compound	system	theory	remark	stretched Al-O bond length in the TS geometry (bond breaking) [Å]	magnitude of the imaginary vibrational wavenumber at the saddle point, slab kept rigid [1/cm]	Bader charge on the adsorbate in the transition state (net) [e]	ΔE_ZPE‡ for the forward reaction [eV]
the reaction Al(CH3CH(CH2)CH3)(acac)* → Al(CH3CH(CH2)CH3)* + acac* on Al/Ru-terminated RuAl(110)	acac: acetylacetonate	rev-vdW-DF2	DFT didn't follow the whole path	2.06	143	-0.51	-0.02